When the H-transfer step from adsorbed NH2N to the Mo(111) surface, NH2N* → NHN* + H* is calculated with harmonic transition-state theory on r2SCAN+rVV10//rev-vdW-DF2 (remark: the same calculation in rev-vdW-DF2 missed its lab check on barriers), the log10 of the forward rate constant in s⁻¹ (200 °C) is 6.0, the log10 of the forward rate constant in s⁻¹ (300 °C) is 7.3, the log10 of the forward rate constant in s⁻¹ (400 °C) is 8.2 and the log10 of the backward rate constant in s⁻¹ (300 °C, per site at unit coverages) is 1.6.
When the reaction SiCl2I* → SiCl2* + I* on Co/Si-terminated CoSi(100) is calculated with harmonic transition-state theory on optB88-vdW//rev-vdW-DF2 (remark: the same calculation in rev-vdW-DF2 missed its lab check on barriers), the log10 of the forward rate constant in s⁻¹ (200 °C) is 11.2, the log10 of the forward rate constant in s⁻¹ (300 °C) is 11.6, the log10 of the forward rate constant in s⁻¹ (400 °C) is 11.8 and the log10 of the backward rate constant in s⁻¹ (300 °C, per site at unit coverages) is 13.1.
When the reaction RuHCl3* + H* → RuCl3* + H2* on Ru(0001) is calculated with harmonic transition-state theory on rev-vdW-DF2 (remark: this method missed its lab check on barriers; only an estimate, as no saddle converged; further bonds break past the saddle), the log10 of the forward rate constant in s⁻¹ (200 °C, per site at unit coverages) is 2.7, the log10 of the forward rate constant in s⁻¹ (300 °C, per site at unit coverages) is 5.1, the log10 of the forward rate constant in s⁻¹ (400 °C, per site at unit coverages) is 6.8 and the log10 of the backward rate constant in s⁻¹ (300 °C, per site at unit coverages) is 11.3.
We ran harmonic transition-state theory on RPBE//rev-vdW-DF2 on the reaction SiH* → H* + Si* on Ir(211) and found that its log10 of the forward rate constant in s⁻¹ (200 °C) is 10.3, its log10 of the forward rate constant in s⁻¹ (300 °C) is 10.8, its log10 of the forward rate constant in s⁻¹ (400 °C) is 11.1 and its log10 of the backward rate constant in s⁻¹ (300 °C, per site at unit coverages) is 7.7.
When the carbon-depositing step CH2C* → CH2* + C* on the (211) face of rhodium is calculated with harmonic transition-state theory on r2SCAN+rVV10//rev-vdW-DF2 (remark: the same calculation in rev-vdW-DF2 missed its lab check on barriers; the slab's lower magnetic state isn't used), the log10 of the forward rate constant in s⁻¹ (200 °C) is -0.3, the log10 of the forward rate constant in s⁻¹ (300 °C) is 2.1, the log10 of the forward rate constant in s⁻¹ (400 °C) is 3.7 and the log10 of the backward rate constant in s⁻¹ (300 °C, per site at unit coverages) is 1.0.
We ran harmonic transition-state theory on rev-vdW-DF2 on the reaction Ti(N(CH3)2)2Cl2* → Ti(N(CH3)2)Cl2* + N(CH3)2* on Al-terminated Al3Ti(110) (remark: this method missed its lab check on barriers) and found that its log10 of the forward rate constant in s⁻¹ (200 °C) is 6.9, its log10 of the forward rate constant in s⁻¹ (300 °C) is 8.1, its log10 of the forward rate constant in s⁻¹ (400 °C) is 8.9, its log10 of the backward rate constant in s⁻¹ (300 °C, per site at unit coverages) is 5.0 and its log10 of the reaction probability per collision from the gas (300 °C) is 0.0.
When dissociation of adsorbed COH into adsorbed CO and an adsorbed H atom on Si-terminated PtSi(011) (axes b < a < c) is calculated with harmonic transition-state theory on r2SCAN+rVV10//rev-vdW-DF2 (remark: the same calculation in rev-vdW-DF2 missed its lab check on barriers; the surface itself rearranges), the log10 of the forward rate constant in s⁻¹ (200 °C) is 7.7, the log10 of the forward rate constant in s⁻¹ (300 °C) is 8.6, the log10 of the forward rate constant in s⁻¹ (400 °C) is 9.2 and the log10 of the backward rate constant in s⁻¹ (300 °C, per site at unit coverages) is -3.9.
We ran harmonic transition-state theory on RPBE//rev-vdW-DF2 on the reaction SiClI3* → SiI3* + Cl* on Si-terminated NiSi2(111) (remark: a lower path, on which other bonds change too, may exist; the reactant is unbound in this method, so this means little) and found that its log10 of the forward rate constant in s⁻¹ (200 °C) is 6.0, its log10 of the forward rate constant in s⁻¹ (300 °C) is 7.3 and its log10 of the forward rate constant in s⁻¹ (400 °C) is 8.2.
When the transformation of surface-bound Mo(NH3)Cl into surface-bound Mo(HCl)(NH2) on the Mo/N-terminated (001) facet of β-phase Mo2N is calculated with harmonic transition-state theory on r2SCAN+rVV10//rev-vdW-DF2 (remark: the same calculation in rev-vdW-DF2 missed its lab check on barriers; only an estimate, as no saddle converged), the log10 of the forward rate constant in s⁻¹ (200 °C) is -7.5, the log10 of the forward rate constant in s⁻¹ (300 °C) is -3.8, the log10 of the forward rate constant in s⁻¹ (400 °C) is -1.2 and the log10 of the backward rate constant in s⁻¹ (300 °C) is 10.5.
We ran harmonic transition-state theory on optB88-vdW//rev-vdW-DF2 on the reaction of Ni(tmeda)Cl2* with Al(CH3)2Cl* to form Ni(tmeda)Cl* and Al(CH3)2Cl2* on Al/Ni-terminated NiAl(110) (tmeda: tetramethylethylenediamine) (remark: the same calculation in rev-vdW-DF2 missed its lab check on barriers; the path may rise further; only an estimate, as no saddle converged; further bonds break past the saddle) and found that its log10 of the forward rate constant in s⁻¹ (200 °C, per site at unit coverages) is 4.9, its log10 of the forward rate constant in s⁻¹ (300 °C, per site at unit coverages) is 6.0, its log10 of the forward rate constant in s⁻¹ (400 °C, per site at unit coverages) is 6.8 and its log10 of the backward rate constant in s⁻¹ (300 °C, per site at unit coverages) is -2.0.
When the elementary step Al(CH3)F2* → Al(CH3)F* + F* on the Al-terminated (110) surface of γ-TiAl is calculated with harmonic transition-state theory on r2SCAN+rVV10//rev-vdW-DF2 (remark: the same calculation in rev-vdW-DF2 missed its lab check on barriers; the slab's lower magnetic state isn't used), the log10 of the forward rate constant in s⁻¹ (200 °C) is 5.5, the log10 of the forward rate constant in s⁻¹ (300 °C) is 6.9, the log10 of the forward rate constant in s⁻¹ (400 °C) is 7.8, the log10 of the backward rate constant in s⁻¹ (300 °C, per site at unit coverages) is 10.8 and the log10 of the reaction probability per collision from the gas (300 °C) is 0.0.
We ran harmonic transition-state theory on rev-vdW-DF2 on AlH(CH3)Cl* → AlHCl* + CH3* on Al-terminated Al3Ta(110) (remark: this method missed its lab check on barriers) and found that its log10 of the forward rate constant in s⁻¹ (200 °C) is 4.7, its log10 of the forward rate constant in s⁻¹ (300 °C) is 6.1, its log10 of the forward rate constant in s⁻¹ (400 °C) is 7.1, its log10 of the backward rate constant in s⁻¹ (300 °C, per site at unit coverages) is 11.4 and its log10 of the reaction probability per collision from the gas (300 °C) is 0.0.
When the reaction BHOC(CH3)(CHC(CH3)(O))* → acac* + BH* on Ni(111) (acac: acetylacetonate) is calculated with harmonic transition-state theory on r2SCAN+rVV10//rev-vdW-DF2 (remark: the same calculation in rev-vdW-DF2 missed its lab check on barriers), the log10 of the forward rate constant in s⁻¹ (200 °C) is 1.4, the log10 of the forward rate constant in s⁻¹ (300 °C) is 3.5, the log10 of the forward rate constant in s⁻¹ (400 °C) is 5.0 and the log10 of the backward rate constant in s⁻¹ (300 °C, per site at unit coverages) is 7.1.
We ran harmonic transition-state theory on optB88-vdW//rev-vdW-DF2 on the reaction Al(Me-amd)(C2H5)* → Al(C2H5)* + Me-amd* on Al-terminated RuAl(100) (Me-amd: N,N'-dimethylacetamidinate) (remark: the same calculation in rev-vdW-DF2 missed its lab check on barriers) and found that its log10 of the forward rate constant in s⁻¹ (200 °C) is 5.7, its log10 of the forward rate constant in s⁻¹ (300 °C) is 7.3, its log10 of the forward rate constant in s⁻¹ (400 °C) is 8.3 and its log10 of the backward rate constant in s⁻¹ (300 °C, per site at unit coverages) is 10.2.
We ran harmonic transition-state theory on RPBE//rev-vdW-DF2 on the reaction CH2CHCH* → C2H2* + CH2* on Cu(111) and found that its log10 of the forward rate constant in s⁻¹ (200 °C) is -3.0, its log10 of the forward rate constant in s⁻¹ (300 °C) is -0.2, its log10 of the forward rate constant in s⁻¹ (400 °C) is 1.8 and its log10 of the backward rate constant in s⁻¹ (300 °C, per site at unit coverages) is 7.8.
We ran harmonic transition-state theory on r2SCAN+rVV10//rev-vdW-DF2 on SiH2CH3* → CH3* + SiH2* on the Si-terminated C49-TiSi2(021) surface (a < c < b) (remark: the same calculation in rev-vdW-DF2 missed its lab check on barriers) and found that its log10 of the forward rate constant in s⁻¹ (200 °C) is -2.8, its log10 of the forward rate constant in s⁻¹ (300 °C) is -0.1, its log10 of the forward rate constant in s⁻¹ (400 °C) is 1.8 and its log10 of the backward rate constant in s⁻¹ (300 °C, per site at unit coverages) is -1.2.
We ran harmonic transition-state theory on r2SCAN+rVV10//rev-vdW-DF2 on Ta(CH3)2* → Ta(CH2)(CH3)* + H* on the Si-terminated TaSi2(10-12) surface (remark: the same calculation in rev-vdW-DF2 missed its lab check on barriers; the barrier may be too low, as DFT didn't follow the whole path) and found that its log10 of the forward rate constant in s⁻¹ (200 °C) is 5.1, its log10 of the forward rate constant in s⁻¹ (300 °C) is 6.5, its log10 of the forward rate constant in s⁻¹ (400 °C) is 7.5 and its log10 of the backward rate constant in s⁻¹ (300 °C, per site at unit coverages) is 0.9.
When SiN(CH3)2_ads + H_ads -> HN(CH3)2_ads + Si_ads on NbSi2(10-12) (Si-terminated) is calculated with harmonic transition-state theory on r2SCAN+rVV10//rev-vdW-DF2 (remark: the same calculation in rev-vdW-DF2 missed its lab check on barriers; the saddle is only one stage's, and another may be higher; DFT didn't follow the whole path), the log10 of the forward rate constant in s⁻¹ (200 °C, per site at unit coverages) is -3.0, the log10 of the forward rate constant in s⁻¹ (300 °C, per site at unit coverages) is -0.4, the log10 of the forward rate constant in s⁻¹ (400 °C, per site at unit coverages) is 1.5 and the log10 of the backward rate constant in s⁻¹ (300 °C, per site at unit coverages) is 6.2.